DFT results

| formula | case | functional | remark | ¹¹⁵In NMR quadrupolar coupling parameter C_Q [MHz] |
|---|---|---|---|---|
| amorphous phase of InGaZnO₄ (3 K/ps quench) | In atom (bonded to 5 O at 2.06 to 2.26 Å), defect-free quenched configuration #2 | r2SCAN with semicore states | such values missed their lab check, which had only other elements; a learned potential made the glass | -239 |